DFT results

At the optB88-vdW//rev-vdW-DF2 level, SiH$_{2}$OC(CH$_{3}$)(CHC(CH$_{3}$)(O))* → SiH$_{2}$* + acac* on Mo(321) (acac: acetylacetonate) (remark: not checked against measurements) shows an energy change of the surface reaction, each species adsorbed on its own of -0.63 eV.
According to optB88-vdW//rev-vdW-DF2, the reaction cyclo[CH(O)CHCHCHCHCH]* → cyclo[CCH(O)CHCHCHCH]* + H* on Ru(10-11) (remark: not checked against measurements) has an energy change of the surface reaction, each species adsorbed on its own of 0.13 eV.
At the r2SCAN+rVV10 level, the etch step (*O)SiF3 + HBr(g) → *OH + SiBrF3(g) (HBr breaking the last Si-O back bond; once the site has reacted with 2 HF) on hydroxylated (101) face of α-cristobalite (SiO$_{2}$) bearing 4.9 Q³ silanols per nm² (computational cell spanning 1.63 nm² in the surface plane) (remark: not checked against measurements) shows a reaction energy from separated reactants to separated products of 0.46 eV, a ΔE (separated reactants → adsorbed products) of 0.04 eV and a desorption energy of the gas-phase product of 0.42 eV.
According to r2SCAN+rVV10, the reaction Hf(OtBu)4 → Hf(OtBu)3* + OtBu* (Hf(OtBu)4 = tetrakis(tert-butoxo)hafnium) on bare W(110) (1.48 nm² cell) (remark: not checked against measurements) has a ΔE$_{r}$ for forming the adsorbed products from the non-interacting reactants, with the surface annealed of -3.65 eV.